Compound  Symmetry  Functional  Result
orthorhombic LiMn₆In₂Sn₄  #38  r2SCAN  largest atomic magnetic moment 3.66 μB; magnetic polarization J 0.00 T; abs(P(EF)) 0.0 %; energy gain of the FM state over the most stable alternative spin configuration -32 meV per magnetic atom
tetragonal MnSbO₄  #109  r²SCAN+U  current spin polarization P (maximized over direction) 0.0 %; largest altermagnetic band splitting 0.00 eV; average altermagnetic spin splitting 0.000 eV; energy of the lowest non-altermagnetic order relative to the lowest altermagnetic order -49.9 meV per magnetic atom
orthorhombic Mo₃CoB₃  #63  r²SCAN+rVV10  formation energy per atom -0.5 eV atom⁻¹
monoclinic K₆LaSb₃  #12  r2SCAN  volumetric mass density 2.91 g/cm³; energy relative to competing phases 30 meV atom⁻¹; atomisation energy per atom 2.39 eV atom⁻¹
monoclinic Rb₂Mn₃F₁₂  #12  PBE  largest atomic magnetic moment 3.03 μB; magnetic polarization J 0.43 T; energy gain of the FM state over the most stable alternative spin configuration 5 meV per magnetic atom
tetragonal PaCI  #129  HSE06  calculated bandgap energy 1.7 eV
orthorhombic KAlBr₄  #52  r²SCAN+rVV10  volumetric mass density 3.29 g/cm³; energy relative to competing phases -50 meV atom⁻¹; atomisation energy per atom 3.34 eV atom⁻¹
orthorhombic Zr₂Ta₃Os₂Ir₃  #71  PBE  G 65 GPa; modulus of elasticity 177 GPa
cubic ZrVCrTl  #216  r²SCAN+rVV10  net magnetic moment μ 0.0 μB/atom
hexagonal ReB  #187  r2SCAN  volumetric mass density 15.47 g/cm³; atomisation energy per atom 7.18 eV atom⁻¹; N(EF) 0.263 per eV per atom
cubic HgIn₂S₄  #227  G0W0@r²SCAN  energy difference between the lowest direct and fundamental quasiparticle gaps (G₀W₀, r²SCAN starting point) 0.26 eV
orthorhombic MoPO₄  #38  PBE  mean atomic volume 11 Å³ per atom